transition-state theory on RPBE with r2SCAN+rVV10's prefactor gives a single Pd atom adsorbed at a close-packed step of Ag(100) (remark: the same calculation in r2SCAN+rVV10 missed its lab check on barriers; the prefactor is assumed, and may be tenfold off) a frequency per pathway of exchange descent at the step edge at 25 °C of 1.6e+06 s⁻¹, a frequency per pathway of exchange descent at the step edge at 100 °C of 2.9e+07 s⁻¹, a frequency per pathway of exchange descent at the step edge at 250 °C of 8e+08 s⁻¹ and a frequency per pathway of exchange descent at the step edge at 400 °C of 5e+09 s⁻¹.
transition-state theory on PBEsol gives a single Ni adatom at a B step (with a triangular microfacet) of Hf(0001) (remark: the same calculation in r2SCAN+rVV10 missed its lab check on barriers; the prefactor is assumed, and may be tenfold off) a frequency per pathway of exchange descent at the step edge at 25 °C of 1100 s⁻¹, a frequency per pathway of exchange descent at the step edge at 100 °C of 83000 s⁻¹, a frequency per pathway of exchange descent at the step edge at 250 °C of 1.2e+07 s⁻¹ and a frequency per pathway of exchange descent at the step edge at 400 °C of 1.9e+08 s⁻¹.
transition-state theory on PBEsol gives a single Mn atom adsorbed at a close-packed step of V(110) (remark: the same calculation in r2SCAN+rVV10 missed its lab check on barriers; functionals disagree on its spin; the prefactor is assumed, and may be tenfold off) a frequency per pathway of exchange descent at the step edge at 25 °C of 1.8e+09 s⁻¹, a frequency per pathway of exchange descent at the step edge at 100 °C of 7.6e+09 s⁻¹, a frequency per pathway of exchange descent at the step edge at 250 °C of 3.9e+10 s⁻¹ and a frequency per pathway of exchange descent at the step edge at 400 °C of 9.5e+10 s⁻¹.
transition-state theory on PBEsol predicts that an isolated Nb adatom at the B-type step (triangular microfacet) on Pd(111) (remark: the same calculation in r2SCAN+rVV10 missed its lab check on barriers; the adatom is metastable, as it's lower once it enters or rearranges the surface; the program warned about an electronic state; the prefactor is assumed, and may be tenfold off; only a scale, as the barrier is under 3 kT) has a frequency per pathway of exchange descent at the step edge at 250 °C of 4.5e+11 s⁻¹ and a frequency per pathway of exchange descent at the step edge at 400 °C of 7.3e+11 s⁻¹.